formula & space group & case & theory & remark & result \\
\hline
α-Al₂O₃ & - & As(O) & HSE06 hybrid DFT & - & distance from the As atom to its nearest neighbour, O (charge +4) 1.75 Å; displacement of the As atom from the lattice site (charge +4) 1.17 Å \\
reaction of the OH⁻ anion with Sn(OH)₃–OSn(OH)₃ (model compound for SnO₂) that cleaves the Sn–O linkage in water & - & extra explicit H2O: 3, etchant: 1 mol/L, reaction type: hydrolysis & ωB97M-V/C-PCM//B3LYP-D4 & this method missed its lab check; includes the metal's uptake of water; the metal may hold too few waters; forms with a further bridge, which can be much lower, were left out & Gibbs energy of the reactant complex relative to the separated reactants (25 °C) -170.2 kJ/mol; Gibbs energy of the transition state relative to the separated reactants (Sn-O breaks, 25 °C) -124.6 kJ/mol; Gibbs energy of the product complex relative to the separated reactants (25 °C) -123.3 kJ/mol \\
amorphous Ga-Zn oxide (Ga:Zn = 2:1) & - & O atom (bonded to 2 Ga and 1 Zn; 2.95 Å from the defect) at an O vacancy holding two H (charge +2; as one H on metal and a hydroxyl; the missing O was bonded to 2 Ga and 1 Zn; nearest metals Zn at 1.7 Å, Ga at 1.8 Å, Ga at 3.1 Å, Ga at 3.3 Å and Ga at 3.3 Å) & r2SCAN meta-GGA & not checked against measurements; a learned potential made the glass; includes a lasting rearrangement of the glass; without the cell's charged background, about 0.2 eV higher per unit of positive charge; with the core hole its sign may differ & initial-state O 1s binding-energy shift (relative to its element's mean in the defect-free film) 0.47 eV; initial-state O 1s binding-energy shift (relative to the same atom without the defect) -0.11 eV \\
the first intermediate in the aqueous cleavage of the Ti-N bond of TiF3-NHTi(OH)3 (a cluster model of the oxidised surface of a nitride of Ti) by H2O2 (keeping its O-O bond) & - & 3 further explicit waters, etchant at 1 mol/L, a path on which the metal first binds the new group; at this point: with the bond whole and a new group other than water on the metal & ωB97M-V/SMD//B3LYP-D4 & - & Ti-N Wiberg bond order (bond to the leaving group) 0.47; intrinsic atomic orbital charge on the central Ti 1.61 e; intrinsic atomic orbital charge on the leaving N -0.94 e \\
a-InGaZnO₄ model prepared by cooling at 3 K/ps & - & Ga atom (bonded to 4 O; 2.44 Å from the defect) at interstitial H (charge -1; as a hydroxyl; nearest metals Ga at 2.4 Å, Ga at 2.4 Å, Zn at 2.6 Å, Ga at 3.2 Å and Ga at 3.3 Å) & r2SCAN meta-GGA & not checked against measurements; a learned potential made the glass; it may ionize in a larger cell; metals trap two of the electrons, and in HSE06 such forms are almost never as stable as charge +1; without the cell's charged background, about 0.2 eV higher per unit of positive charge; with the core hole its sign may differ & initial-state Ga 1s binding-energy shift (relative to its element's mean in the defect-free film) 0.49 eV; initial-state Ga 1s binding-energy shift (relative to the same atom without the defect) 0.39 eV \\
a-InGaZnO (In:Ga:Zn = 1:2:1) & - & O atom (bonded to 1 In, 1 Ga and 1 Zn; 3.63 Å from the defect) at an O vacancy with one H 3.9 Å away (charge -1; as H on metal; the missing O was bonded to 1 In and 2 Ga; the metals nearest to the vacant site are In at 1.4 Å, Ga at 1.7 Å, Zn at 2.2 Å, Ga at 2.8 Å and Zn at 3.6 Å) & LAK on r2SCAN geometries & such values missed their lab check; a learned potential made the glass; metals trap two of the electrons, and in HSE06 such forms are almost never as stable as charge +1 & quadrupole coupling C_Q of ¹⁷O 4.81 MHz \\
NH₃(ads) → NH₂(ads) + H(ads) on acetylacetonate-covered Ir(211) (1.6 ligands/nm²) & - & 1.82 nm² cell, acac: acetylacetonate & RPBE//rev-vdW-DF2 & the layer rearranges into a lower form than its reference; the layer has a lower arrangement that the search missed; counts from the reactant's rearranged layer; the search may have missed a lower arrangement of the layer & activation barrier from the adsorbed reactant 1.16 eV \\
ZnEt2 adsorbed on fluorinated monoclinic ZrO2(001), with 7.5 bridging F per nm² & - & coverage 0.93 per nm², intact & HSE06-D3//r2SCAN+rVV10 & not checked against measurements & adsorption energy (negative if bound) -1.25 eV \\
amorphous gallium zinc oxide with an atomic Ga:Zn ratio of 5:1 & - & Zn atom (neighbours O at 1.93, 1.95 and 1.97 Å; H at 1.64 Å; nearest metal Ga at 2.92 Å; 1.64 Å from the defect) at an O vacancy with one H 2.2 Å away (charge -1; as H on metal; the missing O was bonded to 2 Ga and 1 Zn; the metals nearest to the vacant site are Ga at 1.4 Å, Ga at 1.6 Å, Zn at 2.4 Å, Ga at 2.7 Å and Zn at 3.1 Å) & r2SCAN meta-GGA & such values missed their lab check; a learned potential made the glass; metals trap two of the electrons & quadrupole coupling C_Q of ⁶⁷Zn -13.6 MHz; field-gradient asymmetry η 0.53 \\
Al₀.₇₅Sc₀.₂₅N in the NaCl (B1) structure containing 2.08% zinc and 2.08% hafnium on the metal sites & - & cell and ions relaxed to zero stress, single Al₃₄Sc₁₂HfZnN₄₈ SQS cell & HSE06 on r2SCAN+rVV10 geometries & the same calculation in r2SCAN+rVV10 missed its lab check & energy relative to the wurtzite phase 165.7 meV per formula unit \\
second saddle point along the reaction path for Y–O bond rupture by HF in water-solvated YCl₂(H₂O)-OY(OH)₂(H₂O) (cluster model for Y₂O₃) & - & 3 further explicit waters, etchant at 1 mol/L, a path on which the metal first binds the new group; at this point: Y-O breaks & B3LYP-D4/C-PCM & - & Y-O distance (bond to the leaving group) 3.229 Å; magnitude of the imaginary frequency 89 cm-1 \\
AuAl2 & Fm-3m & interstitial He, most stable site, He next to 8 Al and 6 Au, He taken from He gas & RPBE on rescaled r2SCAN geometries & not checked against measurements & solution energy (without zero-point energy) 1.14 eV; solution energy (with zero-point energy from r2SCAN) 1.23 eV \\
reaction Co(EtCp)2* → Co(cyclo[C(CHCH3)CHCHCHCH])(EtCp)* + H* on Si-terminated CoSi2(111) precovered with 4.0 CH3 per nm² & - & periodic surface cell of 1.49 square nanometres & RPBE//rev-vdW-DF2 & - & energy of the transition state less that on the clean surface, both relative to the gas 0.49 eV \\
Nb₂N & P3̄1m & Ptᵢ & r2SCAN meta-GGA & - & Bader charge of Pt -1.19 e; magnetic moment of Pt 0 μB; relaxation volume 18.3 Å³; shortest Pt-Nb distance 2.45 Å; shortest Pt-N distance 2.66 Å \\
YF₃ (010) surface & - & reaction YBr* + F* + SiBr4(g) → YBr2* + SiFBr3(g) at a top Y atom (originally bonded to 8 F), in-plane supercell area: 1.66 nm2 & r2SCAN+rVV10 & not checked against measurements & reaction energy of the ligand's uptake -0.49 eV \\
a-Al₂O₃ on (2̄01)-oriented β-Ga₂O₃ & - & O atom (bonded to 4 Ga at 1.90 to 2.19 Å; 4.8 Å from the defect's centre; 3.5 Å into the β-Ga2O3 from the interface) at an O vacancy (charge +2; 3.1 Å into the β-Ga2O3 from the interface) in a stack & r2SCAN ΔSCF on HSE06 geometries & atoms' shifts narrowly missed their lab check; one small model of the interface; the glass has partly ordered & core-level O 1s binding-energy shift (relative to the mean line inside the β-Ga2O3 without the defect) 0.60 eV \\
AlN & - & Mo(Al), charge 0, spin 1/2, about Cs symmetry, nucleus: Al with 4 N at 1.87 to 1.91 Å, 3.3 Å from the atom with the most spin, mean of 2 alike & PBEsol on HSE06 geometries & the ground state is unsure; the isotropic part lacks core polarization & isotropic ²⁷Al hyperfine coupling a 8.20 MHz; axial ²⁷Al hyperfine coupling b (A∥ = a + 2b) 1.04 MHz \\
SiH₃OCH₃* → CH₃O* + SiH₃* step on the Si-terminated ZrSi₂(021) slab (bulk axes ordered c < a < b) & - & - & r2SCAN+rVV10//rev-vdW-DF2 & not checked against measurements & reaction energy (each species adsorbed separately) -1.26 eV \\
hafnon (HfSiO₄) & - & Pt(Hf) & r2SCAN with HSE06 band edges + a polaron self-interaction correction & spin-orbit coupling matters here, and is left out; less sure for a partly filled d or f shell; the host's gap may be too narrow & transition level above valence band (+1/0) 1.16 eV; transition level below conduction band (+1/0) 6.08 eV \\
gas-phase dissociation SbCl2(OtBu) → SbCl2 + OtBu & - & - & CCSD(T)//ωB97X-D3(BJ) & not checked against measurements & bond dissociation energy at 0 K 3.26 eV \\
Rh & Fm3̄m & substitutional-interstitial Cu-C pair (Cu on the Rh site), 108-site cell, d_pair = 2.01 Å, 4 host neighbors in common, CN(C–Rh) = 5 & PBEsol on rescaled r2SCAN geometries & not checked against measurements & binding energy (positive if they attract) 0.047 eV \\
Ru(0001) (clean) & - & band of the bend of CH bonded to two C and two Ru (mixed with the bend of CH bonded to two C and Ru; the higher in wavenumber of 2 such; one mode per cell) at the reacting site before the step C5H5* → C5H4* + H* (earlier: Cp is adsorbed alone), slab model with a cell area of 1.0 nm² & GGA-PBEsol & such values missed their lab check in r2SCAN+rVV10 & harmonic wavenumber 873 cm-1 \\
Pbcn SnO₂ (001) slab model (α-PbO₂ prototype, 6 cation layers, no substrate) & - & 2×1 slab with HF adsorbed on both sides, 3 per 54 Å² on each, indexed to a 4.7 × 5.7 × 5.2 Å cell & r2SCAN+rVV10 & the same calculation in HSE06 missed its lab check; sensitive to the arrangement of H; the k-mesh can miss a band edge & ionisation energy (from the bulk band edge, mean of both faces) 8.95 eV \\
gas-phase ligand-exchange TS for MoO₂Cl₂ + Ga(CH₃)₃ → MoO₂(CH₃)Cl + Ga(CH₃)₂Cl & - & S = 0 pathway & ωB97X-D3(BJ) & - & Mo-Cl distance (breaking bond) 2.26 Å; Mo-Cl Mayer bond order (breaking bond) 1.04; Ga-C distance (breaking bond) 2.03 Å; Ga-C Mayer bond order (breaking bond) 0.80; Mo-C distance (forming bond) 2.91 Å; Mo-C Mayer bond order (forming bond) 0.28 \\